DFT results

At the SevenNet-l3i5 (machine-learned potential) level, ScZnAlSn [Pmmm, no. 47] shows a V/N of 19.0 Å³ per atom.
At the LDA level, C6H4N2Se [P21/c] (at 6 GPa) shows an orientationally averaged effective hole mass (harmonic average) of 3.096 m_e.
According to LDA, ordered CdSe0.5Te0.5 [P-4m2, no. 115] (under uniaxial strain of +3% in the [100] direction, other dimensions fixed) (remark: doubtful: the gap is so narrow that the bands may be inverted) has a me* of 0.03 m_e.
According to r2SCAN, ordered Cd0.8Zn0.2S [R3m, no. 160] ((0001) biaxial strain, ε = +0.8%) has a V/N of 24.5 Å³ per atom.
According to OFR2, FeIr3 [Pm-3m] has an average DOS within approximately ±0.4 eV of the Fermi level of 1.022 states/eV per atom and a largest single-site spin moment (m_max) of 2.644 μ_B.
At the r2SCAN level, U2Nb [P6/mmm, no. 191] shows an average DOS within approximately ±0.2 eV of the Fermi level of 1.417 states/eV per atom and a ⟨vF⟩ of 2.455 10⁵ m/s.
At the PBEsol level, LuBiO4 [P21/c, no. 14] shows a formation energy of -2.05 eV per atom.
At the GFN1-xTB (tight binding) level, Ag9Au [Pmmm, no. 47] (remark: without LO-TO splitting) shows a highest optical phonon frequency at Γ of 158 cm^-1.
According to r2SCAN+rVV10+SOC, SnPbCd2Br4I4 [P-1, no. 2] ((100) biaxial strain, ε = +0.75%) has an orientationally averaged effective hole mass (harmonic average) of 1.181 m_e.
According to TM, Co3PtNi2 [P2/m, no. 10] has a calculated bandgap energy of 0.00 eV.
At the LDA level, Ba4Zr3TiO12 [P4/mmm, no. 123] (pressurized to 6 GPa) shows a calculated min. direct gap of 2.031 eV.
According to HSE06, Mg2CdHg2Te5 [C2, no. 5] has a calculated bandgap energy of 1.36 eV.
According to PBEsol, Ru4Rh3Co [Pm, no. 6] ((001)-plane biaxial strain: +1.6%, cell clamped out of plane) (remark: doubtful) has an energy difference ΔE with respect to the unstrained lattice of 14.04 meV/atom.
According to HSE06, K2VCl5Br [I4mm, no. 107] has a calculated bandgap energy of 0.00 eV.
According to PET-OMat-S (machine-learned potential), MoZn12 [Im-3, no. 204] has a shear modulus (VRH average) of 9.72 GPa, a VRH Young's modulus of 28.01 GPa, an elastic modulus C11 of 102.8 GPa, an elastic modulus C12 of 66.80 GPa, an elastic modulus C44 of 6.26 GPa and a ν_VRH of 0.441.
At the PBE+U level, Li4Eu4GaSn3 [P63mc, no. 186] shows a V/N of 27.2 Å³ per atom.